DFT results

* O interstitial near the amorphous HfO$_{2}$/amorphous In$_{2}$O$_{3}$ interface, a-In$_{2}$O$_{3}$, 2.9 Å from interface 2, bonding 1 Hf + 2 In (charge +1) / 4 In (charge -2): HSE06 (remark: one site in one model; one charge is only metastable; the glass itself may hold the carrier; the defect moves or rebonds away from this site; its depth differs with its charge; this method missed its lab check; includes rebonding) vertical level above valence band of amorphous In2O3 (charge -1 to 0) 0.10 eV, relaxation energy after the vertical transition (charge -1 to 0) 2.66 eV, mass-weighted displacement ΔQ between the charge states (0/-1) 21.8 amu^½ Å